formula, space group, case, theory, remark, result
Hf2TiTe6, -, "neutral Te vacancy (next to 3 Hf) in a sheet, 27 atoms per supercell", r2SCAN meta-GGA, -, height between the outermost atoms 3.579 Å; mean outward shift of the defect site's first shell of neighbours 0.334 Å; largest shift of a host atom 0.351 Å
IrNi7GeSi7, Pm, "Au-for-Ni substitution (site 7 of 7), 1/14 substitution", r2SCAN meta-GGA, -, lattice constant a 5.242 Å; lattice constant b 3.383 Å; lattice constant c 11.44 Å; mean distance from the doped site to its 10 nearest neighbours 2.632 Å; change in volume per atom 2.222 %
Rh2CuAl3, P4/mmm, -, DFT (PBEsol), without LO-TO splitting, top optical phonon 377 cm-1
Pt5Ag, Cmmm, -, vdW-DF-C09, doubtful: it includes the strain energy of another functional's geometry, energy of formation 0.03 eV/atom
FrAu3Se2, P-3m1, "Mg substituting for Au, 1 in 18", HSE06 hybrid DFT, -, substitution energy 0.41 eV
ZrAuZn2, -, "(110) slab, approximately 9 Å thick", v2-sregTM, doubtful, density of states within about 0.2 eV of the Fermi level 0.471 states/eV per atom
chalcopyrite AgInSe2, I-42d, "(110) surface, 4.3 Å film", DFT-LDA, -, ionization energy 6.10 eV
YNiZn11, P-1, "neutral antisite Ni on the Zn sublattice (next to 1 Ni, 2 Y and 9 Zn), 26 atoms per supercell", DFT (PBEsol), -, density of states within about 0.4 eV of the Fermi level 0.403 states/eV per atom
pyrochlore Mn2Sb2O7, -, -, rMS-RPBEl, not the ground state, largest spin moment on one atom 4.608 μB
W3Se4STe, P1, -, PET-OMat-S+D3(BJ) (machine-learned potential), -, shear modulus (Hill average) 33.64 GPa; Young's modulus (Hill average) 83.74 GPa; highest zone-centre vibration of the computed cell 382.3 cm⁻¹; energy of mixing from W3S5Te and W3Se5Te in the Cm structure 1.883 meV/atom; Poisson's ratio (Hill average) 0.244
ScHfCuGa, F-43m, -, MACE-MPA-0 (machine-learned potential), without LO-TO splitting, top optical phonon 201 cm-1
In2GaAl3Sb6, P-4m2, "neutral Sb vacancy (site 3 of 3), 24-atom cell, from the pure elements", AM05, doubtful: it includes the strain energy of another functional's geometry, defect formation energy 2.79 eV